v2-sregTM run on TiTe2 (P63mc, #186), (0001) biaxial strain, ε = +4.5% finished: near-Fermi-level density of states (DOS, window half-width ≈ 0.2 eV) = 0.535 states/eV per atom
SG4 run on KRbAl2S4 (Pm) finished: effective mass of electrons = 0.38 mₑ
r²SCAN+D3(BJ) run on InNaAs2O7 (C2, #5) (remark: doubtful) finished: directionally averaged hole effective mass (harmonic mean) = 3.232 mₑ
MACE-MPA-0 (machine-learned potential) run on IrFe5 (C2/m, #12) finished: enthalpy of formation = -0.03 eV/atom